First-principles data

Calculations on Fe at the Ti position in a sheet of TiSSe (x_Fe = 8.33%) with LDA yield a cell spin magnetic moment of 2 Bohr magnetons and a largest local magnetic moment (spin contribution) of 1.353 Bohr magnetons.